{"formula": "orthorhombic potassium silver nickel fluoride KAgNi2F6", "sg": "Pmc21", "xc": "r2SCAN+U", "site magnetic moment (max.) [μB]": 1.73, "volume magnetization μ0M [T]": 0.00, "lowest energy among non-FM spin configurations, referenced to FM [meV per magnetic atom]": -64}
{"formula": "tetragonal lithium manganese gallium arsenide LiMn4GaAs4", "sg": "I-42m", "xc": "r2SCAN+rVV10", "site magnetic moment (max.) [μB]": 3.92, "volume magnetization μ0M [T]": 0.00, "lowest energy among non-FM spin configurations, referenced to FM [meV per magnetic atom]": -451}
{"formula": "monoclinic osmium pentachloride (OsCl5)", "sg": "C2/m", "xc": "DFT-r2SCAN", "site magnetic moment (max.) [μB]": 1.45, "volume magnetization μ0M [T]": 0.00, "lowest energy among non-FM spin configurations, referenced to FM [meV per magnetic atom]": -30}
{"formula": "hexagonal Lu-Mn-Pb compound Lu6MnPb2", "sg": "P-62m", "xc": "DFT-r2SCAN", "site magnetic moment (max.) [μB]": 3.64, "volume magnetization μ0M [T]": 0.01, "Fermi-level spin polarization magnitude [%]": 73, "lowest energy among non-FM spin configurations, referenced to FM [meV per magnetic atom]": 48.1}
{"formula": "monoclinic iron hafnium tantalum oxide Fe2Hf3Ta2O13", "sg": "Cm", "xc": "DFT-PBE", "site magnetic moment (max.) [μB]": 3.34, "volume magnetization μ0M [T]": 0.00, "lowest energy among non-FM spin configurations, referenced to FM [meV per magnetic atom]": -6}
{"formula": "rhombohedral magnesium manganese tungsten oxide Mg2MnWO6", "sg": "R3", "xc": "r2SCAN+U", "site magnetic moment (max.) [μB]": 4.17, "volume magnetization μ0M [T]": 0.00, "lowest energy among non-FM spin configurations, referenced to FM [meV per magnetic atom]": -3}
{"formula": "rhombohedral nickel stannate (NiSnO3)", "sg": "R-3", "xc": "r2SCAN+U", "site magnetic moment (max.) [μB]": 1.71, "volume magnetization μ0M [T]": 0.00, "lowest energy among non-FM spin configurations, referenced to FM [meV per magnetic atom]": -2}
{"formula": "rhombohedral manganese iridium fluoride MnIrF6", "sg": "R-3", "xc": "DFT-r2SCAN", "site magnetic moment (max.) [μB]": 3.83, "lowest energy among non-FM spin configurations, referenced to FM [meV per magnetic atom]": 29.4}
{"formula": "rhombohedral manganese hexafluorozirconate (MnZrF6)", "sg": "R-3", "xc": "DFT-r2SCAN", "site magnetic moment (max.) [μB]": 4.25, "volume magnetization μ0M [T]": 0.00, "lowest energy among non-FM spin configurations, referenced to FM [meV per magnetic atom]": -1}
{"formula": "cubic manganese zinc nitride Mn3ZnN", "sg": "Pm-3m", "xc": "DFT-PBE", "site magnetic moment (max.) [μB]": 2.22, "volume magnetization μ0M [T]": 0.00, "Fermi-level spin polarization magnitude [%]": 0.0, "lowest energy among non-FM spin configurations, referenced to FM [meV per magnetic atom]": -48, "observed": "ordered moment 0.617 μB (cubic, for Mn, 4.2 K, Mn I site)"}
{"formula": "triclinic CrMoOF4", "sg": "P-1", "xc": "r2SCAN+U", "site magnetic moment (max.) [μB]": 2.37, "volume magnetization μ0M [T]": 0.00, "lowest energy among non-FM spin configurations, referenced to FM [meV per magnetic atom]": -20}
{"formula": "hexagonal rubidium scandium iodide RbScI3", "sg": "P63/mmc", "xc": "r2SCAN+rVV10", "site magnetic moment (max.) [μB]": 0.41, "volume magnetization μ0M [T]": 0.00, "lowest energy among non-FM spin configurations, referenced to FM [meV per magnetic atom]": -17}